Simulation summary

Within r2SCAN+rVV10, the reaction O-H* + InCp → O-In* + CpH (InCp = (cyclopentadienyl)indium) at a full inhibitor layer of (dimethylamino)trimethylsilane (bound by SiMe3(NMe2) + H* → SiC3H9* + C2H7N; 2.5 per nm²) on a-HfO<sub>2</sub> (6.7 OH/nm²) (1.19 nm² supercell) (remark: one patch of a glass that a learned potential made) is found to have a reacting H-C distance at the transition state of 1.43 Å, a reacting In-O distance at the transition state of 2.46 Å, a reacting O-H distance at the transition state of 1.24 Å, a reacting In-C distance at the transition state (shortest of 5) of 2.90 Å and a reacting In-C distance at the transition state (longest of 5) of 3.74 Å.